DFT results

trigonal HgS2Sn in P3m1, No. 156, uniaxial strain ε = +1% along [11-20] / HSE06 hybrid DFT (remark: doubtful: two programs disagree under PBEsol) / theoretical minimum direct band gap: 1.031 eV
tetragonal Al2FeMn3 in P4/mmm, No. 123 / HSE06 hybrid DFT / near-Fermi-level density of states (DOS, window half-width ≈ 0.4 eV): 0.340 states/eV per atom / spin polarization near E_F: -32.82 % / maximum site-projected spin moment: 4.012 Bohr magnetons